compound  case  functional  remark  result
clean Si(001)-2×1 with rebonded SB steps  reaction PH3(g) → PH2* + H* (dissociative adsorption) at the two atoms of the upper terrace's last dimer (bare Si and bare Si), 4.73 nm² cell  HSE06-D3(BJ)//r2SCAN+rVV10  not checked against measurements; a bare dimer is flat rather than buckled in some state; the steps were kept buckled, though a level form with spins is lower in some methods  energy of adsorption before reaction, with negative values for bound states -1.41 eV
Ge(111) with one H atom bonded to every first-layer Ge atom  reaction Ge-H* + MoO2Cl2 → Ge-MoO2Cl* + HCl (ligand exchange on a hydrogen-ended surface), slab model with a 1.25 nm² lateral cell  RPBE//r2SCAN+rVV10  not checked against measurements  energy of adsorption before reaction, with negative values for bound states 0.27 eV; energy change on going from the separated reactants to the separated products 0.82 eV; energy of the adsorbed products relative to the separated reactants, before desorption 1.20 eV; desorption energy of the gaseous product -0.38 eV
Si0.5Ge0.5(100), with OH on each dimer's Si and H on its Ge, on alternate sides of the row  reaction O-H* + SiMe3(NMe2) → O-SiMe3* + HNMe2 (first ligand exchange), slab model with a 1.22 nm² lateral cell  ωB97M-V//r2SCAN+rVV10  not checked against measurements; one random arrangement of the alloy  energy of adsorption before reaction, with negative values for bound states -0.79 eV; energy change on going from the separated reactants to the separated products -1.04 eV; overall reaction energy at the best site found, separated reactants to separated products -1.13 eV; energy of the adsorbed products relative to the separated reactants, before desorption -1.38 eV; desorption energy of the gaseous product 0.34 eV
bare monoclinic WO3(001)  ligand transfer O* + SF4 → O-SF3* + F*, which hands F to a top W atom (originally bonded to 5 O), 1.08 nm² cell  RPBE//r2SCAN+rVV10  not checked against measurements  energy of adsorption before the reaction step (negative if bound) 0.16 eV; reaction energy relative to the separated reactants 0.79 eV; E_rxn at the lowest-energy site found, separated reactants → product 0.77 eV